DFT results

When a near-interface oxygen vacancy in the a-Al₂O₃/ZnO(11-20) stack (site in the amorphous Al₂O₃ film, 4.2 Å off interface 2, CN = 3 (Al)) is calculated with HSE (remark: one site in one model; one charge is only metastable; this method missed its lab check), the (+1/0) charge transition level above the VBM of ZnO is 2.61 eV, the E_C − E_t (+1/0, ZnO) is -0.09 eV, the defect level (+1/0) above E_V of a-Al₂O₃ is 2.94 eV and the (+1/0) charge transition level below the CBM of amorphous Al₂O₃ is 2.50 eV.